compound; symmetry; system; functional; barrier for electrons from rutile TiO2 by HSE06 at the most stable face [eV]; barrier for holes from rutile TiO2 by HSE06 [eV]; limiting barrier from rutile TiO2 by HSE06 [eV]
triclinic NbTaS6; P-1; (001) face, against: TiO2; band alignment (HSE06, as a correction to r2SCAN+rVV10); 0.69; -3.06; -3.06
monoclinic WAlO4; C2/m; (20-1) face, against: TiO2; band alignment (HSE06, as a correction to r2SCAN+rVV10); -0.52; -0.52; -0.52
trigonal Al2Si7C7N2; P3m1; (11-20) face, against: TiO2; band alignment (HSE06, as a correction to r2SCAN+rVV10); 0.58; -2.85; -2.85
chalcopyrite CdGeAs2; -; (110) face, against: TiO2; band alignment (HSE06, as a correction to r2SCAN+rVV10); 0.34; -3.21; -3.21
orthorhombic Mo2WTe6; Cmcm; (001) face, against: TiO2; band alignment (HSE06, as a correction to r2SCAN+rVV10); 1.12; -3.27; -3.27
orthorhombic Mo4Nb2PbS12; Pnnm; (010) face, against: TiO2; band alignment (HSE06, as a correction to r2SCAN+rVV10); 1.51; -3.53; -3.53